{"compound": "Zr3TiO8", "space_group": "I-42m", "system": "neutral Ti-on-Zr antisite (8-fold site), 24-atom cell, from the pure elements", "method": "PBEsol", "defect formation enthalpy ΔHf [eV]": 2.30}